DFT results

AsP5, Sb_{P} defect (site 2 of 5) in a sheet, 1/25 substitution; DFT-HSE06 (remark: doubtful); valence band maximum below the vacuum level 5.43 eV
B1 CaO, Pd_{Ca} defect, 1/16 substitution; DFT-HSE06; calculated occupied-unoccupied gap 2.745 eV; M_tot per cell 2 μ_B; maximum local spin moment 1.312 μ_B
scandium iron indium germanide (Sc3FeIn3Ge2) (space group P31m), neutral In_{Sc} defect, 27-site supercell, all Δμ = 0 relative to the elemental phases; vdW-DF2 (remark: doubtful: it includes the strain energy of another functional's geometry); formation energy 2.56 eV
Hf2PSe2 (space group R-3m), atomically thin sheet, N = 3 layers; DFT (LDA) (remark: doubtful); work function φ 5.52 eV
yttrium iron platinum silicide (Y2FePt3Si4) (space group C222); DFT-r2SCAN; density of states within about 0.4 eV of the Fermi energy 0.377 states/eV per atom
Zr4Pd3PtIn8 intermetallic (space group I4/mmm); DFT-PBEsol; calculated band-gap energy 0.00 eV
Mo5S7SeTe2, I_{Te} defect (site 2 of 2) in a sheet, x_I = 16.7%; DFT-HSE06 (remark: doubtful); CBM depth below vacuum 4.07 eV
La3P2S (space group P-3m1), (11-20) surface, 10.5 Å film; optB86b-vdW; density of states within about 0.2 eV of the Fermi energy 0.263 states/eV per atom
hafnium titanium sulfide (HfTiS4) (space group P2_1/m), neutral v_{S} defect (next to 3 Ti), 36-atom supercell; PBEsol+DMFT (remark: doubtful: differences from other cells or methods may come from unequal k-meshes, smearings or other settings); largest lasting magnetic moment of any d shell in the paramagnetic regime 0.464 μ_B; largest instantaneous d-electron local moment 1.484 μ_B
MnFe2Pt intermetallic (space group I4/mmm), (100) facet, 7.2 Å thick film; DFT-PBEsol (remark: not the ground state); mean nearest-neighbor separation 2.473 Å; slab thickness d between the centres of the outermost atoms 5.544 Å; closest atom–atom distance 2.422 Å
1T-TiS2; r²SCAN+rVV10; a-axis length 3.410 Å; cell parameter along the c axis 5.741 Å; vs experiment: a = 3.405, c = 5.691 Å (C6)
TiMo3S2Se6 (space group Cm); rVV10; density of states within about 0.4 eV of the Fermi energy 0.367 states/eV per atom
Sc2AgAl2 intermetallic (space group P4/mbm), neutral v_{Ag} defect, 30-site supercell, all Δμ = 0 relative to the elemental phases; DFT-r2SCAN; formation energy 1.82 eV
ruthenium nickel silicide (RuNiSi) (space group Pnma); DFT-PBEsol; density of states within about 0.4 eV of the Fermi energy 0.789 states/eV per atom; Voigt–Reuss–Hill shear modulus 101.1 GPa; VRH Young's modulus 268.7 GPa; highest Γ-point phonon frequency of the simulation cell 404.6 cm⁻¹; polycrystalline Poisson's ratio ν (Hill average) 0.328; isotropic aggregate V_P 6.687 km/s
Hg2ZnS3 (space group Cmc21); rMS-RPBEl; calculated minimum direct energy gap 0.527 eV
Hf3Ta2Ge3 (space group P63/mcm), neutral Hf vacancy, 32-atom cell; DFT-PBEsol; density of states within about 0.4 eV of the Fermi energy 0.460 states/eV per atom
α-NbPd3, Sr_{Nb} defect, 1/9 substitution; vdW-DF (remark: doubtful: it includes the strain energy of another functional's geometry); energy of substitution -0.08 eV
PtCuAl4 intermetallic (space group C2/m), neutral v_{Al} defect (next to 1 Cu and 3 Pt), 36-site supercell, all Δμ = 0 relative to the elemental phases; DFT (LDA) (remark: doubtful: it includes the strain energy of another functional's geometry); formation energy 2.51 eV
Ba3SrMg4 (space group P4/mmm), neutral Ba vacancy (14-fold site), 32-atom cell, from the pure elements; DFT-HSE06 (remark: doubtful: it includes the strain energy of another functional's geometry); formation energy 1.58 eV
V4W5 intermetallic (space group I4/mmm), neutral vanadium-on-tungsten antisite defect (14-fold site), 27-atom host supercell, W-rich regime; DFT-HSE06 (remark: doubtful: it includes the strain energy of another functional's geometry); formation energy 0.44 eV
CeCuAl intermetallic (space group P-62m), (10-10) facet, 5.9 Å thick film; PBEsol+SOC; magnetic moment per atom 0.28 μ_B/atom
ScZr4Ru5 intermetallic (space group P4/mmm), (110) facet, 9.1 Å thick film; MS-PBEl; work function φ 4.12 eV
aluminum vanadium oxide (Al2VO5) (space group Cmcm), (001) facet, 4.8 Å thick film; N12; density of states within about 0.2 eV of the Fermi energy 0.519 states/eV per atom; spin polarisation in the vicinity of the Fermi level 100 %; maximum local spin moment 0.893 μ_B
Zr5AlPb2 intermetallic (space group I4/mcm), (101) facet, 12.3 Å thick film; DFT-HSE06 (remark: doubtful: it includes the strain energy of another functional's geometry); surface energy 1.62 J m-2
cesium thallium iodide (CsTl4I5) (space group Immm), (100) facet, 9.9 Å thick film; DFT-PBEsol; CBM depth below vacuum 2.49 eV
HfZrIr4 intermetallic (space group F-43m); MACE-MPA-0 (machine-learned potential); average volume per atom 16.9 Å3/atom
Al4AsP3 (space group Pm-3m); DFT-r2SCAN; density ρ 3.455 g/cm3; mean nearest-neighbor separation 2.549 Å; a-axis length 5.099 Å; mean bond length at the As site for 6-fold coordination 2.549 Å; mean bond length at the P site for 6-fold coordination 2.549 Å
Bi2STeCl2 (space group P3m1), O_{Cl} defect (site 1 of 2), 1/8 substitution; DFT (LDA) (remark: doubtful: the moment doesn't fit the electron count, so bands are partly filled on this k-mesh); M_tot per cell 0.557 μ_B; maximum local spin moment 0.172 μ_B
MgScGa intermetallic (space group Pnma), (010) facet, 8.7 Å thick film; DFT-PBEsol; surface energy 1.35 J m-2
γ-MnO2 (001) (space group C2/m), 6.0 Å thick film; DFT-r2SCAN (remark: not the ground state); valence band maximum below the vacuum level 7.28 eV
ScHfRuCo intermetallic (space group F-43m), Rh_{Co} defect, 1/8 substitution; PBEsol+DMFT; largest lasting magnetic moment of any d shell in the paramagnetic regime 0.309 μ_B; largest instantaneous d-electron local moment 1.460 μ_B
Ba2SiSSe3 (space group P2_1/m), P_{Se} defect (site 1 of 2), x_P = 16.7%; PBEsol+D3(BJ); M_tot per cell 1 μ_B; maximum local spin moment 0.619 μ_B